When KRh₂GeP in No. 62 is calculated with PBEsol, quasi-harmonic to first order, the average linear thermal expansion coefficient at room temperature (PBEsol) is 18.7 ×10⁻⁶ K⁻¹ and the Grüneisen γ (PBEsol, 300 K) is 0.97.
We ran PBEsol, quasi-harmonic to first order on LiLuS2 in R-3m and found that its average linear thermal expansion coefficient at room temperature (PBEsol) is 21.2 ×10⁻⁶ K⁻¹, its Grüneisen γ (PBEsol, 300 K) is 1.61, its PBEsol linear CTE along a at room temperature is 16.2 ×10⁻⁶ K⁻¹, its PBEsol linear thermal expansion coefficient along the b axis at room temperature is 16.2 ×10⁻⁶ K⁻¹ and its α_c (300 K, PBEsol) is 31.1 ×10⁻⁶ K⁻¹.
We ran PBEsol, quasi-harmonic to first order on Ca₂Pd₄GeAs in No. 31 and found that its average linear thermal expansion coefficient at room temperature (PBEsol) is 14.2 ×10⁻⁶ K⁻¹, its DFT-PBEsol average linear TEC in the range 300–1000 K is 14.7 ×10⁻⁶ K⁻¹ and its Grüneisen γ (PBEsol, 300 K) is 1.98.